Simulation summary

Y₂RuGa₈ [No. 123] | DFT-r2SCAN | electronic DOS at the Fermi energy: 0.27 per eV per atom